LAK ΔSCF on r²SCAN geometries predicts that an O atom (neighbours Ga at 1.93 Å (which has 4 O), In at 2.20 Å (5 O), In at 2.26 Å (5 O), In at 2.28 Å (5 O); 2.64 Å from the defect) at an O vacancy holding one H (charge -1; as H on metal; the missing O was bonded to 2 In and 1 Ga; nearest metals Ga at 1.8 Å, In at 2.2 Å, In at 2.5 Å, Ga at 3.2 Å and In at 3.5 Å) in amorphous InGaZnO4 of low density (5.24 g/cm³) (remark: not checked against measurements; a learned potential made the glass; metals trap two of the electrons, and in HSE06 such forms are almost never as stable as charge +1; includes a lasting rearrangement of the glass; without the cell's charged background, about 0.2 eV higher per unit of positive charge) has an O 1s core-level binding energy shift relative to the O average in the defect-free film of 0.48 eV.